Q: What does HSE12s give for a FeCo5(10-10) slab (P-3m1) (thickness t = 6.8 Å)?
A: The calculated electronic band gap is 0.0 eV.

Q: What does r2SCAN give for a CuInS2(11-20) slab (R3m) (thickness t = 5.8 Å)?
A: The ionization potential (IP) is 4.9 eV.
Experimentally, CuInS2 (I-42d) has an ionisation energy of 5.05 eV.

Task: estimate the r²SCAN-L result for Mg3CuAl3Ge2 (P31m).
Answer: DOS within ~0.4 eV of EF 0.254 states/eV per atom

Q: What does MS0 give for the (100) surface of AuAsTe (C2/m) (17.7 Å film) (remark: doubtful)?
A: The DOS within ~0.2 eV of EF is 0.342 states/eV per atom.

Task: estimate the WC result for Sr7CaMg2Zn6 (Fmm2).
Answer: DOS within ~0.4 eV of EF 0.724 states/eV per atom

Q: What does PBEsol give for the (100) surface of LiO3 (Imm2) (5.4 Å film)?
A: The ionization potential (IP) is 5.7 eV.

Q: What does LDA give for a NiAl5(110) slab (P4/mmm) (thickness t = 9.9 Å)?
A: The E_vac − EF is 4.5 eV.

Task: estimate the HISS+SOC result for the (11-20) surface of LaYCu2O4 (P-3m1) (9.2 Å film).
Answer: E_vac − E_CBM 1.1 eV